| Compound | Symmetry | Method | Result |
|---|---|---|---|
| Ir3CoY2 | R-3m, #166 | DFT-r2SCAN | plasma frequency 2.43 eV; rms Fermi velocity 2.71 ×10⁵ m/s; resistivity times mean free path 24.5 ×10⁻¹⁶ Ω m²; lowest plasma frequency 2.41 eV; highest plasma frequency 2.47 eV; resistivity times mean free path along best axis 24.5 ×10⁻¹⁶ Ω m² |
| TiS | Pnma, #62 | DFT-r2SCAN | plasma frequency 2.26 eV; rms Fermi velocity 2.64 ×10⁵ m/s; resistivity times mean free path 28.5 ×10⁻¹⁶ Ω m²; lowest plasma frequency 1.81 eV; highest plasma frequency 2.54 eV; resistivity times mean free path along best axis 24.0 ×10⁻¹⁶ Ω m² |
| CuPt2La2 | Immm, #71 | DFT-r2SCAN | plasma frequency 3.81 eV; rms Fermi velocity 4.10 ×10⁵ m/s; resistivity times mean free path 15.2 ×10⁻¹⁶ Ω m²; lowest plasma frequency 3.33 eV; highest plasma frequency 4.52 eV; resistivity times mean free path along best axis 10.8 ×10⁻¹⁶ Ω m² |
| RePuB2 | Pnma, #62 | DFT-r2SCAN | plasma frequency 1.40 eV; rms Fermi velocity 1.14 ×10⁵ m/s; resistivity times mean free path 30.9 ×10⁻¹⁶ Ω m²; lowest plasma frequency 1.32 eV; highest plasma frequency 1.52 eV; resistivity times mean free path along best axis 27.2 ×10⁻¹⁶ Ω m² |
| HfLa2CaAs4 | P2/m, #10 | r2SCAN+rVV10 | plasma frequency 1.57 eV; rms Fermi velocity 4.49 ×10⁵ m/s; resistivity times mean free path 93.1 ×10⁻¹⁶ Ω m²; lowest plasma frequency 1.46 eV; highest plasma frequency 1.63 eV; resistivity times mean free path along best axis 88.0 ×10⁻¹⁶ Ω m² |
| AlZnZrSc | P4mm, #99 | DFT-r2SCAN | plasma frequency 2.19 eV; rms Fermi velocity 3.43 ×10⁵ m/s; resistivity times mean free path 38.7 ×10⁻¹⁶ Ω m²; lowest plasma frequency 1.75 eV; highest plasma frequency 2.38 eV; resistivity times mean free path along best axis 33.6 ×10⁻¹⁶ Ω m² |
| Al2Au2AgCa | P-3m1, #164 | DFT-r2SCAN | plasma frequency 6.03 eV; rms Fermi velocity 8.95 ×10⁵ m/s; resistivity times mean free path 12.9 ×10⁻¹⁶ Ω m²; lowest plasma frequency 4.11 eV; highest plasma frequency 6.79 eV; resistivity times mean free path along best axis 11.1 ×10⁻¹⁶ Ω m² |
| A-site-ordered perovskite Mn4Cu3YbO12 | - | r2SCAN+U | plasma frequency 1.59 eV; rms Fermi velocity 1.57 ×10⁵ m/s; resistivity times mean free path 42.2 ×10⁻¹⁶ Ω m²; spin polarisation of current 100 % |
| AlZnRuNi | Pmmm, #47 | DFT-r2SCAN | plasma frequency 4.95 eV; rms Fermi velocity 5.23 ×10⁵ m/s; resistivity times mean free path 11.6 ×10⁻¹⁶ Ω m²; lowest plasma frequency 3.97 eV; highest plasma frequency 5.57 eV; resistivity times mean free path along best axis 10.1 ×10⁻¹⁶ Ω m² |
| CuPtNbMg | F-43m, #216 | DFT-r2SCAN | plasma frequency 1.43 eV; rms Fermi velocity 2.31 ×10⁵ m/s; resistivity times mean free path 70.1 ×10⁻¹⁶ Ω m² |
| Mn3Sr2As2O2 | I4/mmm, #139 | DFT-r2SCAN | plasma frequency 1.51 eV; rms Fermi velocity 2.31 ×10⁵ m/s; resistivity times mean free path 66.7 ×10⁻¹⁶ Ω m²; lowest plasma frequency 0.21 eV; highest plasma frequency 1.84 eV; resistivity times mean free path along best axis 45.2 ×10⁻¹⁶ Ω m² |
| PdCo6Y12 | Im-3, #204 | DFT-r2SCAN | plasma frequency 1.61 eV; rms Fermi velocity 1.71 ×10⁵ m/s; resistivity times mean free path 36.4 ×10⁻¹⁶ Ω m²; spin polarisation of current -5 % |
| ZnNi3Ca2 | P6_3/mmc, #194 | DFT-r2SCAN | plasma frequency 2.99 eV; rms Fermi velocity 3.03 ×10⁵ m/s; resistivity times mean free path 18.1 ×10⁻¹⁶ Ω m²; lowest plasma frequency 2.82 eV; highest plasma frequency 3.31 eV; resistivity times mean free path along best axis 16.0 ×10⁻¹⁶ Ω m² |
| Bi3In2Ca2 | C2/m, #12 | r2SCAN+rVV10 | plasma frequency 3.04 eV; rms Fermi velocity 7.37 ×10⁵ m/s; resistivity times mean free path 42.2 ×10⁻¹⁶ Ω m²; lowest plasma frequency 0.82 eV; highest plasma frequency 3.97 eV; resistivity times mean free path along best axis 28.5 ×10⁻¹⁶ Ω m² |
| PdRhTi2 | P4/mmm, #123 | DFT-r2SCAN | plasma frequency 4.73 eV; rms Fermi velocity 3.80 ×10⁵ m/s; resistivity times mean free path 9.34 ×10⁻¹⁶ Ω m²; lowest plasma frequency 4.69 eV; highest plasma frequency 4.82 eV; resistivity times mean free path along best axis 9.12 ×10⁻¹⁶ Ω m² |
| Pt2CoMn | P4/mmm, #123 | DFT-r2SCAN | plasma frequency 4.71 eV; rms Fermi velocity 5.51 ×10⁵ m/s; resistivity times mean free path 13.2 ×10⁻¹⁶ Ω m²; lowest plasma frequency 4.70 eV; highest plasma frequency 4.75 eV; resistivity times mean free path along best axis 11.9 ×10⁻¹⁶ Ω m² |
| Zr3BS2 | C2/m, #12 | DFT-r2SCAN | plasma frequency 2.59 eV; rms Fermi velocity 4.26 ×10⁵ m/s; resistivity times mean free path 33.2 ×10⁻¹⁶ Ω m²; lowest plasma frequency 1.82 eV; highest plasma frequency 2.99 eV; resistivity times mean free path along best axis 26.0 ×10⁻¹⁶ Ω m² |
| Ba4As2P | I-42d, #122 | r2SCAN+rVV10 | plasma frequency 1.33 eV; rms Fermi velocity 1.46 ×10⁵ m/s; resistivity times mean free path 47.9 ×10⁻¹⁶ Ω m²; lowest plasma frequency 1.33 eV; highest plasma frequency 1.34 eV; resistivity times mean free path along best axis 47.5 ×10⁻¹⁶ Ω m² |
| Ir3CoFe | R3m, #160 | DFT-r2SCAN | plasma frequency 6.25 eV; rms Fermi velocity 4.59 ×10⁵ m/s; resistivity times mean free path 6.56 ×10⁻¹⁶ Ω m²; lowest plasma frequency 3.30 eV; highest plasma frequency 7.29 eV; resistivity times mean free path along best axis 5.05 ×10⁻¹⁶ Ω m² |
| Rh2SrH7 | Cmmm, #65 | DFT-r2SCAN | plasma frequency 4.65 eV; rms Fermi velocity 9.88 ×10⁵ m/s; resistivity times mean free path 22.8 ×10⁻¹⁶ Ω m²; lowest plasma frequency 1.00 eV; highest plasma frequency 7.84 eV; resistivity times mean free path along best axis 8.24 ×10⁻¹⁶ Ω m² |
| WTbC2 | Pnma, #62 | DFT-r2SCAN | plasma frequency 3.19 eV; rms Fermi velocity 4.31 ×10⁵ m/s; resistivity times mean free path 22.4 ×10⁻¹⁶ Ω m²; lowest plasma frequency 2.48 eV; highest plasma frequency 3.70 eV; resistivity times mean free path along best axis 17.8 ×10⁻¹⁶ Ω m² |
| PtNi6Ca3C2 | R-3m, #166 | DFT-r2SCAN | plasma frequency 2.06 eV; rms Fermi velocity 2.76 ×10⁵ m/s; resistivity times mean free path 35.6 ×10⁻¹⁶ Ω m²; lowest plasma frequency 2.04 eV; highest plasma frequency 2.12 eV; resistivity times mean free path along best axis 35.1 ×10⁻¹⁶ Ω m² |
| AgRhLa3 | Pnma, #62 | DFT-r2SCAN | plasma frequency 2.18 eV; rms Fermi velocity 2.36 ×10⁵ m/s; resistivity times mean free path 26.5 ×10⁻¹⁶ Ω m²; lowest plasma frequency 1.75 eV; highest plasma frequency 2.61 eV; resistivity times mean free path along best axis 19.5 ×10⁻¹⁶ Ω m² |
| InRh8Sb2 | Immm, #71 | DFT-r2SCAN | plasma frequency 2.37 eV; rms Fermi velocity 2.14 ×10⁵ m/s; resistivity times mean free path 21.4 ×10⁻¹⁶ Ω m²; lowest plasma frequency 2.22 eV; highest plasma frequency 2.63 eV; resistivity times mean free path along best axis 18.3 ×10⁻¹⁶ Ω m² |
| Ir2Y7S2 | Imm2, #44 | DFT-r2SCAN | plasma frequency 1.40 eV; rms Fermi velocity 1.84 ×10⁵ m/s; resistivity times mean free path 51.3 ×10⁻¹⁶ Ω m²; lowest plasma frequency 0.75 eV; highest plasma frequency 1.98 eV; resistivity times mean free path along best axis 28.4 ×10⁻¹⁶ Ω m² |
| Ga3Zn8Y3 | Immm, #71 | DFT-r2SCAN | plasma frequency 4.27 eV; rms Fermi velocity 6.03 ×10⁵ m/s; resistivity times mean free path 17.2 ×10⁻¹⁶ Ω m²; lowest plasma frequency 3.32 eV; highest plasma frequency 4.71 eV; resistivity times mean free path along best axis 14.3 ×10⁻¹⁶ Ω m² |
| Sn6AuAg3 | P2_1/c, #14 | DFT-r2SCAN | plasma frequency 4.68 eV; rms Fermi velocity 6.68 ×10⁵ m/s; resistivity times mean free path 16.1 ×10⁻¹⁶ Ω m²; lowest plasma frequency 4.48 eV; highest plasma frequency 4.94 eV; resistivity times mean free path along best axis 14.2 ×10⁻¹⁶ Ω m² |
| Ta14NbSn | Cmmm | DFT-r2SCAN | plasma frequency 4.49 eV; rms Fermi velocity 3.53 ×10⁵ m/s; resistivity times mean free path 9.48 ×10⁻¹⁶ Ω m²; lowest plasma frequency 3.56 eV; highest plasma frequency 5.61 eV; resistivity times mean free path along best axis 6.11 ×10⁻¹⁶ Ω m² |
| FePtO4 | I41md | r2SCAN+U | plasma frequency 1.07 eV; rms Fermi velocity 1.45 ×10⁵ m/s; resistivity times mean free path 69.4 ×10⁻¹⁶ Ω m²; lowest plasma frequency 0.79 eV; highest plasma frequency 1.19 eV; resistivity times mean free path along best axis 57.8 ×10⁻¹⁶ Ω m² |
| AlIn8Mg2 | P4/mmm, #123 | DFT-r2SCAN | plasma frequency 7.45 eV; rms Fermi velocity 11.5 ×10⁵ m/s; resistivity times mean free path 10.6 ×10⁻¹⁶ Ω m²; lowest plasma frequency 6.95 eV; highest plasma frequency 7.69 eV; resistivity times mean free path along best axis 10.1 ×10⁻¹⁶ Ω m² |
| Sc5Ge2Bi2 | Cmce, #64 | DFT-r2SCAN | plasma frequency 1.56 eV; rms Fermi velocity 1.80 ×10⁵ m/s; resistivity times mean free path 38.2 ×10⁻¹⁶ Ω m²; lowest plasma frequency 0.97 eV; highest plasma frequency 1.80 eV; resistivity times mean free path along best axis 29.0 ×10⁻¹⁶ Ω m² |
| LaCo2P2 | P4/nmm | DFT-r2SCAN | plasma frequency 3.79 eV; rms Fermi velocity 4.14 ×10⁵ m/s; resistivity times mean free path 14.9 ×10⁻¹⁶ Ω m²; lowest plasma frequency 2.05 eV; highest plasma frequency 4.41 eV; resistivity times mean free path along best axis 11.1 ×10⁻¹⁶ Ω m² |